Simulation summary

[r2SCAN+rVV10] polar orthorhombic (Pca21) Hf0.75Zr0.25O2 with Si on 6.25% of the cation sites, 0 GPa, Hf23Zr7Si2O64 quasirandom supercell, single configuration (remark: not checked against measurements): ⟨ε∞⟩ = 4.71